DFT (r2SCAN) predicts that a (100) slab of cubic diamond (C) (C termination above C) has an outward shift δz of outer C atoms with respect to mid-slab of -0.17 angstrom.
DFT (r2SCAN) gives the (101) surface of NdRh3Si2 [Imma] (ending in half a plane of Rh over 2 Si) an outward shift δz of outer Rh atoms with respect to mid-slab of -0.29 angstrom.
DFT (r2SCAN) gives a (100) slab of Mg24Y5 [I-43m, #217] (2 Mg termination above 2 Y) an outward shift δz of outer Mg atoms with respect to mid-slab of 0.00 angstrom.
r2SCAN+rVV10 gives a (001) slab of As4Si2Sr3 [C2/c, #15] (Si termination above As) an outward shift δz of outer Si atoms with respect to mid-slab of -0.53 angstrom.
DFT (r2SCAN) gives the (102) surface of Y2NiRu [P4/mmm] (ending in Y2NiRu over Y2NiRu) an outward shift δz of outer Ru atoms with respect to mid-slab of -0.23 angstrom and an outward shift δz of outer Ni atoms with respect to mid-slab of -0.28 angstrom.
r2SCAN+rVV10 predicts that a (001) slab of Ba2GaLiS4 [P21/m, #11] (Ba termination above S) has an outward shift δz of outer Ba atoms with respect to mid-slab of -0.23 angstrom.
DFT (r2SCAN) gives a (010) slab of Ag3N5O6 [Cmc21, #36] (2 O termination above Ag) an outward shift δz of outer O atoms with respect to mid-slab of -0.04 angstrom.
r2SCAN+rVV10 predicts that a (001) slab of orthorhombic inverse perovskite OSiSr3 (2 Sr termination above Sr) has an outward shift δz of outer Sr atoms with respect to mid-slab of -0.28 angstrom.
DFT (r2SCAN) predicts that a (001) slab of MnN [Pmmn, #59] (Mn termination above N) has an outward shift δz of outer Mn atoms with respect to mid-slab of -0.44 angstrom.
DFT (r2SCAN) predicts that the (10-10) surface of Sr3Ru(CN)3 [P63/m] (ending in N over Sr) has an outward shift δz of outer N atoms with respect to mid-slab of -0.05 angstrom.
r2SCAN+rVV10 gives a (111) slab of C10H12Br4N2Pb [C2/m, #12] (Br termination above Br and 2 H) an outward shift δz of outer Br atoms with respect to mid-slab of -0.03 angstrom.
r2SCAN+rVV10 gives the (101) surface of alpha-SnS [Pnma] (ending in Sn over Sn and S) an outward shift δz of outer Sn atoms with respect to mid-slab of -0.55 angstrom.